crystal, case, functional, remark, result
"near-interfacial V_O defect with one Se atom added, a-Al2O3 on a-InGaZnO4", 0.6 Å into the amorphous Al2O3 from interface 1, TASK, one site in one model; the passivant doesn't stay bonded at the defect; includes a wider rearrangement of the stack; its depth differs with its charge; the same calculation in HSE06 missed its lab check, transition level above valence band of amorphous InGaZnO4 (+4/+2) 0.74 eV
an O vacancy near the interface of amorphous SiO2 on amorphous InGaZnO4, 1.2 Å into the amorphous InGaZnO4 from interface 2, HSE06 hybrid DFT, one site in one model; a metastable level; the glass itself may hold the carrier; includes a wider rearrangement of the stack; a lower structure may be missing; this method missed its lab check, transition level above valence band of amorphous InGaZnO4 (+2/+1) 2.47 eV